Simulation summary

* BeCN2 [I-4m2], +2% uniaxial strain along [001]: r2SCAN meta-GGA minimum optical phonon frequency ω<sub>min</sub> at the Γ point (imaginary modes negative) 361.9 cm⁻¹, 300 K lattice thermal conductivity (LTC) transverse to the c axis 69.33 W m-1 K-1
* CuCdAlS<sub>3</sub> [Cm]: HSE06 hybrid DFT theoretical band gap 1.93 eV
* ordered SiTe<sub>0.5</sub>S<sub>1.5</sub> [C2]: DFT (PBEsol) average high-frequency dielectric constant 6.383, average lattice thermal conductivity at 300 K 5.560 W m-1 K-1, mean κ<sub>lat</sub> of the monoisotopic crystal at T = 300 K 5.676 W m-1 K-1, n<sub>avg</sub> (long-wavelength limit, mean over directions) 2.526
* Cu3Ga2Al [P4/mmm]: r2SCAN meta-GGA ρ<sub>0</sub> × λ (∥ c) 18.46 10⁻¹⁶ Ω m²